Calculated properties

Calculations on orthorhombic CsNbTeO$_{6}$ (013) [Imma, No. 74] with r2SCAN (remark: may be polar) yield a surface energy of 1.13 J/m2.